Simulation summary

## Au2AgIn2Sn [P-4m2], neutral In-on-Ag antisite, 24-atom cell
PBEsol results
remark: doubtful
density of states within about 0.4 eV of the Fermi energy: 0.328 states/eV per atom

## Ca3Ag2Ge4 [C2/m]
PBEsol results
density of states within about 0.4 eV of the Fermi energy: 0.392 states/eV per atom

## hafnium vanadium carbide (Hf4VC5) [I4/mmm, No. 139], neutral missing vanadium atom, 50-atom simulation cell
PBEsol results
density of states within about 0.4 eV of the Fermi energy: 0.212 states/eV per atom

## zirconium niobium molybdenum nitride (Zr3Nb2MoN6) [P-6m2, No. 187]
SOGGA results
density of states within about 0.4 eV of the Fermi energy: 0.443 states/eV per atom

## Pd-Ni-Sn compound PdNi2Sn4 [R-3m, No. 166], neutral Sn-on-Pd antisite, 28-atom simulation cell
PBEsol results
density of states within about 0.4 eV of the Fermi energy: 0.373 states/eV per atom

## manganese silver indium selenide (MnAgIn2Se4) [I-42m, No. 121]
r2SCAN results
density of states within about 0.4 eV of the Fermi energy: 0.310 states/eV per atom
near-E_F spin polarization: -28.43 %
max. atomic spin moment m_s: 4.368 μB

## Ru-Sn compound RuSn2 [I4/mcm, No. 140]
LDA results
density of states within about 0.4 eV of the Fermi energy: 0.670 states/eV per atom

## niobium nickel phosphide (Nb5Ni4P4) [P-1, No. 2], Au-on-Ni substitution, 1/8 substitution
PBEsol results
density of states within about 0.4 eV of the Fermi energy: 0.465 states/eV per atom